Calculated properties

When tetragonal W-Mo compound WMo8 in I4/mmm is calculated with optPBE-vdW, the theoretical bandgap is 0.0 eV.